Calculated properties

hybrid DFT (HSE06) gives O4ScTa (Cmmm) a computed smallest direct band-gap energy E_g,dir of 4.20 eV and a computed E_g (with SOC) of 4.21 eV.
DFT (r2SCAN) predicts that Br3LiPb3Se4Si (10-10) (P63) (alternative termination) has a surface energy of 0.20 J/m2.
DFT (r2SCAN) predicts that BaPt4Y3 (Pmmn) has a heat of formation of -1.19 eV per atom.
DFT (PBEsol) gives BCaNi4 (P6/mmm) a calculated density of 6.57 g/cm3 and a density of states at the Fermi level of 0.58 per eV per atom.
DFT (r2SCAN) gives Ag3Ir4O14 (R-3m) an average volume per atom of 12.1 Å³ per atom.
DFT (r2SCAN) predicts that Heusler Co2GaHf has a calculated density of 11.14 g/cm3, an energy relative to the most stable decomposition products of -72 meV per atom, a cohesive energy per atom of 5.12 eV per atom and a density of states at the Fermi level of 0.24 per eV per atom.
DFT (r2SCAN) predicts that an Ag interstitial in Hg2In8S13Se3Sn (R3m) has a change in cell volume induced by one extra silver atom of 21.3 Å³ and a M_tot(host cell + one Ag atom) − M_tot(host cell) of 0.00 μB.
DFT (r2SCAN) predicts that LiNd3O8SrTi (Cm) (remark: 4f moments left out) has a magnetic moment per atom of 0.00 μB/atom.
DFT (r2SCAN) gives Re3C2 (P63/mmc) a heat of formation of 0.00 eV per atom.
DFT (PBEsol) gives the (301) surface of Cu4In3Ga5 (P4/mbm) (remark: perhaps lowered by a distortion) a surface energy of 0.54 J/m2.
DFT (r2SCAN) gives CuO6W2 (R32) a rigidity modulus of 93 GPa and a Young modulus of 239 GPa.
DFT (r2SCAN) gives LiNb6O12 (P1) (remark: the magnetic order is undecided) a largest atomic magnetic moment of 0.14 μB, a saturation magnetisation μ_0M_s of 0.01 T and an absolute value of the spin polarization at E_F of 6 %.
DD-r2SCANH with spin-orbit coupling predicts that O7Sb2Zr2 (C2/c) has a computed band gap E_g of 3.55 eV.
DFT (r2SCAN) gives Ga3Pt (0 2 1) (Cmcm) a vacuum work function of 4.22 eV.
DFT (r2SCAN) gives BaPtSi (P213) a calculated density of 8.04 g/cm3, an energy relative to the most stable decomposition products of -170 meV per atom, a cohesive energy per atom of 5.21 eV per atom and a density of states at the Fermi level of 0.20 per eV per atom.
r2SCAN+rVV10 gives the (0001) surface of AlSn2I3Cl4 (P-3) an ionisation energy I at the semilocal level of 6.86 eV and an E_vac − E_CBM (semilocal DFT) of 5.24 eV.